{"formula": "hexagonal Ru", "sg": "P63/mmc, #194", "case": "F-S pair, with F off-centre on a vacant Ru site and S on the Ru site,, 96-site supercell, 3.62 Å apart, on lattice sites 3.79 Å apart, sharing no host neighbours, F beside 3 Ru", "xc": "DFT (r2SCAN)", "nearest S–Ru separation [Å]": 2.34, "S off-site displacement [Å]": 0.61}